{"compound": "Cu2SrGe2", "space_group": "No. 139", "system": "r²SCAN geometry", "method": "HSE06 + Boltzmann transport with a constant mean free path", "remark": "the same calculation in r2SCAN missed its lab check", "normal Hall coefficient at 295 K (low field along a, negative for n-type conduction) [×10⁻¹⁰ m³/C]": 0.978, "initial slope dρ_H/dB of the ordinary Hall resistivity at 295 K for B ∥ c (negative if electron-like) [×10⁻¹⁰ m³/C]": -0.483, "directionally averaged low-field Hall coefficient R0 at T = 295 K [×10⁻¹⁰ m³/C]": 0.491}